Compound, Symmetry, Functional, Volume per atom [Å³ per atom]
InGa3P2Sb2, Pm, r²SCAN+SOC, 25.6